Calculated properties

Formula, Symmetry, System, Method, Remark, Result
tetragonal PbTiO3, P4mm, "As on O's site, on the 1b site with 1 Ti neighbours at a mean 1.76 Å", DD-RSH-CAM, a further charge may be stable; this method missed its lab check, max. stable charge state q 7 e
"aq. Cl2 oxidation of In(OH)2(H2O)-AsH2 (In-As bond, InAs cluster model)", -, "3 additional explicit water molecules, 1 M etchant, stepwise oxidation", r²SCAN-D4/SMD//B3LYP-D4, "this method missed its lab check; no saddle was found, so a constrained structure stands in for it; in ωB97M-V/SMD it lies below a neighboring minimum, so is no barrier from that side; includes the metal's uptake of water; the metal may hold too few waters", "Gibbs energy of the first transition state relative to the separated reactants (In-Cl forms, As-Cl forms and Cl-Cl breaks, 25 °C) 0.5 kJ/mol"
HfZrO4, #7, "La_Hf-H_i complex, polar orthorhombic phase, Hf and Zr in alternate (001) planes, charge +1, spin 1/2, about C1 symmetry, nucleus: Zr with 7 O at 2.01 to 2.35 Å, 2.11 Å from the atom with the most spin", DD-PBE0 on HSE06 geometries, "a lower, rearranged state exists; the isotropic part is numerically unsure by about 3 MHz; the isotropic part lacks core polarization", ⁹¹Zr isotropic hyperfine coupling constant 14.1 MHz
"NH2/NH-terminated β-Si3N4(0001) (6.0 NH2 nm⁻², 6.0 NH nm⁻²)", -, "band of the rock of NH2 bonded to Si (mixed with the bend of NH bonded to two Si; the lower in wavenumber of 2 such; one mode per cell) at the reacting site before the step N-MoF5* + N2H4 → N-MoF4(NHNH2)* + HF (earlier: MoF6 binds at N-H and loses F as HF; one surface proton had also moved), cell area 1.5 nm²", r²SCAN+rVV10, not checked against measurements, "integrated IR absorption intensity per cell, polarised along the surface normal 0.5 km/mol"
gas-phase ion-pair formation e⁻ + Co(MeCp)(chd) → Co(chd)⁺ + MeCp⁻ + e⁻, -, "chd: 1,3-cyclohexadiene", PBE0-D3(BJ)//ωB97X-D3(BJ), not checked against measurements, "E_th (thermochemical, 0 K) 8.23 eV"
Si₂Ge≡Ge• centre near the SiO2/relaxed Si0.5Ge0.5(001) interface, -, "0.5 Å into the Si0.5Ge0.5 from interface 2, total charge 0, reaction: Ge• + H2 → Ge-H + H", r2SCAN, one path at one site in one model; the same calculation in HSE06 missed its lab check, reaction energy ΔE_r with non-interacting reactants and non-interacting products 1.35 eV
amorphous ternary oxide containing indium and gallium in a mole ratio of 1 to 5, -, "Ga atom (bonded to 4 O; 3.44 Å from the defect) at interstitial H (charge -1; as a hydroxyl; nearest metals Ga at 2.6 Å, In at 2.7 Å, Ga at 2.8 Å, Ga at 3.1 Å and Ga at 3.2 Å)", LAK on r²SCAN geometries, "such values missed their lab check; a learned potential made the glass; metals trap two of the electrons, and in HSE06 such forms are almost never as stable as charge +1; includes a lasting rearrangement of the glass; the sign means little, as η is near 1", nuclear quadrupole coupling constant C_Q of ⁷¹Ga -11.9 MHz
monoclinic HfO2, -, "Zr_Hf-H_i complex, q = 0, S = 1/2, approximately C1 symmetry", PBEsol on HSE06 geometries, this charge is never the stable one, summed spin population Σρ(H) 0.01 electrons; summed spin population Σρ(Hf) 0.29 electrons; summed spin population Σρ(O) 0.33 electrons; summed spin population Σρ(Zr) 0.37 electrons
LaF3(0001) facet, -, "ligand transfer F* + CCl4 → Cl* + CFCl3, which hands Cl to a top La atom (originally bonded to 9 F), 1.33 nm² surface cell", r²SCAN+rVV10, other bonds change too, zero-point vibrational energy correction to the barrier from the adsorbed state -0.02 eV; ΔZPE of the transition state relative to the separated reactants 0.00 eV; change in zero-point energy from the separated reactants to the separated products 0.03 eV
low quartz SiO2(10-10) with 7.6 vicinal silanols per square nanometre, -, "etch step (*O)3Si(OH) + HF(g) → (*O)2SiF(OH) + *OH (HF breaking the Si-O back bond), 1.31 nm² surface cell", transition-state theory on r²SCAN+rVV10, this method missed its lab check on barriers, "log₁₀[r(1 Torr, 250 °C)/s⁻¹] for reaction from the gas phase (r per free site) -10.3; log₁₀[r(1 Torr, 600 °C)/s⁻¹] for reaction from the gas phase (r per free site) -5.3; log₁₀[k(25 °C)/s⁻¹] for reaction from the adsorbed complex -20.1; log₁₀[k(250 °C)/s⁻¹] for reaction from the adsorbed complex -6.2; log₁₀[k(600 °C)/s⁻¹] for reaction from the adsorbed complex 1.2"
hydrogen-passivated Si0.5Ge0.5(100)-2×1 surface with a single H bonded to every dimer atom, -, "etch step (*Ge)2(*SiH)Ge• + COF2(g) → (*Ge)2(*SiH)GeF + COF(g) (the dangling bond taking F from COF2), 1.22 nm² surface cell", r²SCAN+rVV10, one random arrangement of the alloy, d(Ge–F) of the new bond in the product 1.77 Å
Ruddlesden-Popper Ba5Sn4O13, -, "stress-free, space group I4/mmm, the ideal Ruddlesden-Popper cell's axes a ≤ b", PBEsol on r²SCAN+rVV10 geometries, this method missed its lab check, aa component of the electronic dielectric tensor 4.73; optical dielectric constant along the b axis 4.73; c-axis electronic dielectric constant 4.75
amorphous InGaZnO4 with 6.9 OH per nm², -, "band of the antisymmetric W-F stretch of F bonded to W (mixed with the Ga-O stretch of OH bonded to Ga and In; 2 modes per cell) at the reacting site after the step O-H* + O-WF5* → (O)2WF4* + HF (earlier: WF6 binds at O-H and loses F as HF), 1.2 nm² cell", rev-vdW-DF2, "one small patch, and a learned potential made the glass; the product may have lower forms", bond length averaged over the stretching bonds 1.933 Å
gaseous RhCp(N2), -, name: (cyclopentadienyl)(dinitrogen)rhodium, binary-encounter-Bethe (BEB) theory on G0W0 levels//ωB97X-D3(BJ), not checked against measurements; a ground state's spin is unsure, Maxwellian electron-impact ionization rate coefficient at T_e = 2 eV 1.7e-15 m³/s; Maxwellian electron-impact ionization rate coefficient at T_e = 3 eV 9.2e-15 m³/s; Maxwellian electron-impact ionization rate coefficient at T_e = 5 eV 4.3e-14 m³/s; Maxwellian electron-impact ionization rate coefficient at T_e = 10 eV 1.8e-13 m³/s
reaction Ru(CH3)Cp(CO)2* + O* → Ru(cyclo[CCHCHCHCH])(CH3)(CO)2* + OH* on Ru(0001) precovered with 10.1 O per nm², -, surface cell area 1.59 nm², r²SCAN+rVV10//rev-vdW-DF2, the same calculation in rev-vdW-DF2 missed its lab check on clean surfaces' barriers; the clean surface's cell may differ in width; it binds differently on the clean surface, "transition-state energy relative to that on the clean surface, both referenced to the gas phase 2.75 eV"
YAl3N4, #8, "point defect Cd_Y, alloy with ordered site occupancies", DD-RSH-CAM, this method missed its lab check on levels, "ZPL (e⁻ capture at q = 0) 2.83 eV; E_rel (e⁻ capture at q = 0) 0.64 eV; mean phonon energy ħω for electron capture at q = 0 68 meV; Huang–Rhys factor S (lower bound, electron capture, q = 0) 9.4; classical electron capture barrier for charge state 0 1.86 eV; E_em (radiative e⁻ capture, initial charge 0) 2.19 eV"
amorphous ternary oxide containing gallium and zinc in a mole ratio of 1 to 5, -, "O atom (bonded to 4 Zn; 2.84 Å from the defect) at an O vacancy with one H 2.8 Å away (charge -1; as H on metal; the missing O was bonded to 1 Ga and 2 Zn; the metals nearest to the vacant site are Zn at 1.5 Å, Ga at 1.6 Å, Zn at 1.9 Å, Zn at 3.2 Å and Zn at 3.5 Å)", HSE06 on r²SCAN geometries, "such values missed their lab check; a learned potential made the glass; metals trap two of the electrons, and in HSE06 such forms are almost never as stable as charge +1; the sign means little, as η is near 1", oxygen-17 quadrupolar coupling C_Q -2.16 MHz
amorphous In-Ga oxide (In:Ga = 1:2), -, "Ga atom (bonded to 5 O; 2.83 Å from the defect) at an O vacancy (charge 0; the missing O was bonded to 1 In and 2 Ga; nearest metals Ga at 1.2 Å, In at 2.2 Å, Ga at 2.6 Å, Ga at 2.8 Å and Ga at 3.5 Å)", LAK on r²SCAN geometries, "such values missed their lab check; a learned potential made the glass; the sign means little, as η is near 1", nuclear quadrupole coupling constant C_Q of ⁷¹Ga -12.4 MHz
CH2N* → CH2* + N* on the Sc/Si-terminated ScSi(010) surface (lattice constants c < a < b), -, -, optB88-vdW//rev-vdW-DF2, the same calculation in rev-vdW-DF2 missed its lab check, barrier height from the adsorbed reactant to the transition state 1.16 eV
an O vacancy with added 2 H near the interface of Hf0.5Zr0.5O2/SiO2 on Si(001), -, "0.1 Å into the amorphous Hf0.5Zr0.5O2 from interface 2, the first interface of SiO2 with Hf0.5Zr0.5O2", r2SCAN, one site in one model; the defect moves or rebonds away from this site; includes a wider rearrangement of the stack; a lower state of another sort isn't counted; a lower structure may be missing; not checked against measurements, "energy released on binding 2 free H atoms at constant charge +2 4.75 eV; binding energy relative to 2 free H atoms (positive if bound), Fermi level at the VBM of Si 4.77 eV; E_bind (positive = bound) referenced to 2 H atoms in vacuum, E_F = (E_VBM + E_CBM)/2 of Si 5.53 eV"
clean (110)-oriented GaAs surface, -, "reaction PH2C(CH3)3(g) → PHC(CH3)3* + H* (dissociative adsorption; PHC(CH3)3 goes to the As atom and H to the Ga atom) at two top atoms that face each other across a trough (bare Ga and bare As), 1.35 nm² surface cell", ωB97M-V//r²SCAN+rVV10, not checked against measurements, "precursor-state adsorption energy before reaction (negative = bound) -1.21 eV; overall reaction energy, from the separated reactants to the product -0.28 eV"
C interstitial defect in the vicinity of the nitrided SiO2/4H-SiC{0001} polar-face interface, -, "5.6 Å into the amorphous SiO2 from interface 1, the Si face, (0001), of 4H-SiC against nitrided SiO2, bonded to 1 O + 1 Si at charge +2, bonded to 1 O + 2 Si at charge -1", TASK, one site in one model; shallow levels aren't counted; includes a wider rearrangement of the stack, energetically favoured defect charge q throughout the energy gap of 4H-SiC 0.00 e
gaseous NbCl5(C2H4), -, name: pentachloro(ethylene)niobium, ωB97M-V without VV10//ωB97X-D3(BJ), -, permanent dipole moment 1.81 D
Ag interstitial in a-Si2N2O, -, Fermi level in the centre of the gap, PBEsol on r²SCAN geometries, not checked against measurements; a learned potential made the glass; the guest binds to a flaw of the glass in some cells; this method may prefer other sites, thermodynamically stable charge state 1 e